Crystal	Symmetry	System	Functional	Result
W₂MoN₃	P6̄m2, #187	biaxially strained by +2% in the (0001) plane	GGA-PBE	DOS near E_F (about ±0.4 eV) 0.544 states/eV per atom
ScInAlGaO₆	R3, #146	neutral gallium monovacancy, 40-atom cell, μ_i = μ_i(pure element)	MACE-MPA-0+D3(BJ) (machine-learned potential)	defect formation energy 8.72 eV